AlSi2Y2 in C2/m, no. 12 by r2SCAN => lattice constant a 7.016 Å, lattice parameter b 8.750 Å, cell length c 4.077 Å
CoPt, film with its surfaces parallel to the (001) planes, film thickness ca. 9 Å, Miller–Bravais indices {10-10} in the underlying hexagonal lattice by PBE => DOS within ~0.2 eV of E_F 1.255 states/eV per atom, spin polarisation near the Fermi level -66.62 %, maximum local spin moment 1.963 μ_B